{"formula": "SnAu₂Cu₃", "sg": "C2, #5", "xc": "vdW-DF3-opt2", "remark": "doubtful", "mixing enthalpy with respect to R32 Au₅Sn and R32 Cu₅Sn [meV atom⁻¹]": -6.367}